HSE06 predicts that a bismuth dopant on an yttrium site in fergusonite yttrium orthoniobate (1 of 4 replaced) (remark: doubtful: it includes the strain energy of another functional's geometry) has a substitution energy of 7.24 eV.
MACE-MPA-0 (machine-learned potential) gives MoPt2SeS4Te (space group P1, No. 1) (remark: doubtful: it includes the strain energy of another functional's geometry) a formation energy of -0.32 eV per atom.
HSE06 gives Ge substituting for Sb in BaRh2Sb (space group R-3m) (1 in 8) a substitution energy of 0.40 eV.
PBEsol gives a tantalum dopant on a tungsten site in MgWRh2 (space group P4/mmm, No. 123) (1 of 8 replaced) a density of states within about 0.4 eV of the Fermi energy of 0.580 states/eV per atom.